DFT results

crystal	system	theory	remark	result
Bi-doped SiGe (F-43m, 8.7×10²⁰ cm⁻³, 3.7% of Ge sites substituted)	periodically doped ordered alloy, neutral impurities, r2SCAN cell parameters from before doping, excluding SOC	DFT-r2SCAN	not checked against measurements	Fermi level position with respect to the conduction band edge (EF − Ec) 0.257 eV
(109)/[010] STGB in C11b WSi2	-	LAK + Landauer transport	the same calculation in r2SCAN missed its lab check on pure metals' clean boundaries; sensitive to the cell, as the crystal has few channels	RA 6.53 fΩ m²; average reflection probability R 47.4 %; Landauer conductance per unit area 0.07257 ×10¹⁵ S/m²
gas-phase dissociative electron attachment e⁻ + CpH → C5H5 (SMILES [C]1=CCC=C1) + H⁻	parent molecule: cyclopentadiene	B2GP-PLYP-D3(BJ)//ωB97X-D3(BJ)	not checked against measurements	thermodynamic energy threshold E_thr at 0 K 4.41 eV
gas-phase dissociative ionization e⁻ + SiH3(OSiMe3) → SiH3⁺ + OSiMe3 + 2 e⁻	-	CCSD(T)//ωB97X-D3(BJ)	not checked against measurements	thermodynamic energy threshold E_thr at 0 K 13.66 eV
gaseous Zr(MeCp)	name: (methylcyclopentadienyl)zirconium	r2SCAN-D4//ωB97X-D3(BJ)	not checked against measurements; a ground state's spin is unsure	vertical ionisation energy (VIE) 5.37 eV; adiabatic ionisation potential (AIP) 5.37 eV; EA_vert 0.60 eV; adiabatic electron affinity 0.64 eV
interstitial H in amorphous Ga-Zn oxide (Ga:Zn = 2:1)	charge -1, as a hydroxyl whose O is bonded to Ga at 1.93 Å, Ga at 2.09 Å, with the next O 1.97 Å from H	DFT-r2SCAN	a learned potential made the glass; this method's wavenumbers just missed their lab check	O-H stretching mode frequency (harmonic) 3587 cm^-1; O–H bond length 0.973 Å; Bader atomic charge of H 0.60 e
amorphous GeO2	reaction Ge-O + H2O → Ge-OH + H-O of one molecule with one Ge-O bond, at one 1.75 Å bond picked as typical, with the attacked Ge bonded to 4 O, and the leaving O to 2 Ge at an angle of 132° to the bond	PBE0-D3(BJ) on r2SCAN+rVV10 geometries	a learned potential made the glass	calculated Eg (Γ point, unreacted cell without the molecule) 5.89 eV; calculated Eg(Γ) of the cell in the reactant complex 5.46 eV
the gas-phase reaction SiI3N(C(CH3)(NCH(CH3)2))(CH(CH3)2) → CH3CH(CH3)NC(CH3)NC(CH3)CH3 + SiHI3	-	transition-state theory on PBE0-D3(BJ) with Lindemann falloff	the same calculation in ωB97M-V missed its lab check on main-group rates	log10 of the rate constant in s⁻¹ at 300 °C in 100 Pa of N2 -5.0
gaseous Nb(NMe2)3⁻	quartet, anion of: tris(dimethylamido)niobium	B2GP-PLYP-D3(BJ)//ωB97X-D3(BJ)	a ground state's spin is unsure	electronic energy of the doublet relative to the quartet 0.19 eV
Al(Me-amd)I2 adsorbed on Al/Ir-terminated IrAl(110)	Me-amd: N,N'-dimethylacetamidinate	rev-vdW-DF2	an adsorbate has partly split; some starts fell apart, so it may be short-lived	shortest interfacial Al–Ir bond, adsorbate Al to surface Ir 2.38 Å; d_min(Al_ads-Al_surf) 2.94 Å; shortest interfacial N–Al bond, adsorbate N to surface Al 2.01 Å; shortest interfacial N–Ir bond, adsorbate N to surface Ir 2.28 Å; shortest interfacial I–Ir bond, adsorbate I to surface Ir 2.81 Å; shortest interfacial I–Al bond, adsorbate I to surface Al 3.08 Å
InGaZnO4 in a low-density amorphous state at 4.75 g/cm³	10 O atoms (those within 4 Å of the defect) at an O vacancy holding one H (charge +1; as H on metal; the missing O was bonded to 2 In and 1 Ga; nearest metals Ga at 1.7 Å, In at 2.1 Å, Zn at 3.3 Å, In at 3.4 Å and In at 3.6 Å)	DFT-r2SCAN	not checked against measurements; a learned potential made the glass; includes a lasting rearrangement of the glass; without the cell's charged background, about 0.2 eV higher per unit of positive charge	mean initial-state O 1s core-level shift (CLS) in binding energy vs. the same atoms without the defect 0.15 eV
amorphous SiO2 with 4.1 OH/nm²	reaction O-H* + SiMe2(NMe2)2 → O-SiMe2(NMe2)* + HNMe2 (first ligand exchange), cell cross-section 1.45 nm² parallel to the surface	ωB97M-V//r2SCAN+rVV10	not checked against measurements; one patch of a glass that a learned potential made; other bonds change too	reaction energy ΔE, separated reactants → separated products -0.88 eV; reaction energy ΔE, separated reactants → adsorbed products (before desorption) -1.85 eV; desorption energy E_des (gaseous product) 0.97 eV